{"compound": "triclinic KNa2P3O9", "space_group": "P-1, No. 2", "system": "substitutional Ba impurity at the K site (Ba_K), in the growth environment that most promotes this defect", "method": "r2SCAN with HSE06 band edges", "remark": "further charges may be stable", "formation energy (EF = Eg/2) [eV]": 0.49}
{"compound": "tetragonal Mg2SnGeP4", "space_group": "I-4, No. 82", "system": "H interstitial (H_i), in the growth environment that most promotes this defect", "method": "r2SCAN with HSE06 band edges", "formation energy (EF = Eg/2) [eV]": 1.52}
{"compound": "orthorhombic BaYAgSe3", "space_group": "Cmcm, No. 63", "system": "vacant Se site (Vac_Se), at (0, 0.36, 0.05), Wyckoff 8f, defect E_form minimized over allowed chemical potentials", "method": "r2SCAN+rVV10 with HSE06 band edges", "remark": "further charges may be stable", "formation energy (EF = Eg/2) [eV]": 2.71}
{"compound": "MgCd3Te4", "space_group": "P-43m", "system": "Te vacancy, in the growth that favours it most", "method": "r2SCAN+rVV10 with HSE06 band edges", "remark": "further charges may be stable", "formation energy (EF = Eg/2) [eV]": 2.08}
{"compound": "delafossite CuGaO2", "system": "substitutional N impurity at the O site (N_O), in the growth environment that most promotes this defect", "method": "r2SCAN with HSE06 band edges", "formation energy (EF = Eg/2) [eV]": 3.01}
{"compound": "orthorhombic CdBeSe2", "space_group": "Pna21, No. 33", "system": "native Cd interstitial (Cd_i), in the growth environment that most promotes this defect", "method": "r2SCAN with HSE06 band edges", "formation energy (EF = Eg/2) [eV]": 2.44}
{"compound": "rhombohedral Sn2O3", "space_group": "R-3, No. 148", "system": "substitutional Cl impurity at the O site (Cl_O), in the growth environment that most promotes this defect", "method": "r2SCAN+rVV10 with HSE06 band edges", "remark": "further charges may be stable", "formation energy (EF = Eg/2) [eV]": 1.39}
{"compound": "MgNH", "space_group": "P6/m", "system": "interstitial H, in equilibrium with the phases into which the crystal would decompose", "method": "r2SCAN with HSE06 band edges", "formation energy (EF = Eg/2) [eV]": 0.19}